Calculations on a (11-20) film of Rh₂CoAl (about 8 Å thick, with Pt for the outermost Al) with WC yield a density of states within about 0.2 eV of the Fermi energy of 1.326 states/eV per atom, an electron spin polarization in an energy window around EF of -17.88 % and a largest atomic spin magnetic moment of 1.743 Bohr magnetons.
With DFT (LDA), we obtain for Mg5VO6 (space group C2/m) a largest atomic spin magnetic moment of 3.034 Bohr magnetons.
With hybrid DFT (HSE06), we obtain for Zn_Al (site 3 of 3) in Ca₂Ag₄Al₅ (space group Fmmm) (1 in 15) a density of states within about 0.4 eV of the Fermi energy of 0.266 states/eV per atom.
With DFT-PBEsol, we obtain for a neutral Ru-on-Rh antisite in RuRhPt6 (space group P4/mmm) (32-atom cell) a density of states within about 0.4 eV of the Fermi energy of 1.454 states/eV per atom.
Calculations on the (110) surface of Mg3Sc4Al (space group P4/mmm) (9.9 Å film) with DFT-PBEsol yield an E_surf of 1.25 J m⁻².
With hybrid DFT (HSE06), we obtain for the (010) surface of MgZn2Te3 (space group Cc) (19.8 Å film) a computed band gap Eg of 2.66 eV.
With SevenNet-0 (machine-learned potential), we obtain for Cs₂CuMnI₃Cl₃ (space group Fmm2) a Γ-point frequency of the computational cell's topmost phonon branch of 278.7 cm^-1.
Calculations on Y₂CdGe₂ (space group P4/mbm) with SOGGA yield a density of states within about 0.4 eV of the Fermi energy of 0.321 states/eV per atom.
Calculations on Fe12GaGe3 (space group Imm2) with PET-OMat-S (machine-learned potential) yield a bulk modulus B0 of 123 GPa.
Calculations on the (110) surface of HfRuSb (space group F-43m) (17.7 Å film) with TM yield a work function of 4.10 eV.
With r²SCAN+D4, we obtain for Ga_Zn in CdZnO₂ (space group I4̄2d) (1 in 8) a substitutional energy of -1.13 eV.
With DFT (r2SCAN), we obtain for a (010)-oriented surface of CdZn₃S₂Se₂ (space group Cm) (4.0 Å film) an E_surf of 0.36 J m⁻².